crystal, symmetry, method, lowest optical-branch frequency at the BZ center (negative for an imaginary mode) [cm^-1]
RuCu3, "Cmmm, #65", PET-OMat-S (machine-learned potential), 80.71